crystal & system & theory & result \\
\hline
the second transition state in the aqueous cleavage of the Si-O bond of Si(OSiH3)2F-OSiH3 (a cluster model of SiO2) by HO2⁻ (keeping its O-O bond) & 3 further explicit waters, etchant at 1 mol/L, associative path; at this point: Si-O breaks and H transfer & ωB97M-V/SMD//B3LYP-D4 & Wiberg bond order (WBO) of the silicon–oxygen bond to the leaving group 0.13; q$_{IAO}$(central Si) 1.95 e; IAO charge on the leaving O -1.01 e \\
first transition state in the aqueous cleavage of the Si-O bond of Si(CH3)3-OSi(OH)3 (a cluster model of a silylated oxide or low-k film) by water (helped by ethylenediamine) & 3 further explicit waters, etchant at 1 mol/L, associative path; at this point: Si-O forms & ωB97M-V/SMD//B3LYP-D4 & Wiberg bond order (WBO) of the silicon–oxygen bond to the leaving group 0.56; q$_{IAO}$(central Si) 1.52 e; IAO charge on the leaving O -1.01 e; Wiberg bond order of the Si–O bond being formed 0.16 \\
intermediate in the aqueous cleavage of the Si-O bond of Si(C3H7)(OH)2-OSiH3 (a cluster model of a low-k film or a silane's monolayer) by OH⁻ & 3 further explicit waters, etchant at 1 mol/L, associative path; at this point: adduct & ωB97M-V/SMD//B3LYP-D4 & Wiberg bond order (WBO) of the silicon–oxygen bond to the leaving group 0.52; q$_{IAO}$(central Si) 1.75 e; IAO charge on the leaving O -1.05 e \\
fourth transition state in the aqueous cleavage of the Si-O bond of SiF3-OAs(OH)2 (a cluster model of arsenic-doped oxide) by F⁻ & 3 further explicit waters, etchant at 1 mol/L, associative path; at this point: Si-O breaks & ωB97M-V/SMD//B3LYP-D4 & Wiberg bond order (WBO) of the silicon–oxygen bond to the leaving group 0.11; q$_{IAO}$(central Si) 2.02 e; IAO charge on the leaving O -0.83 e \\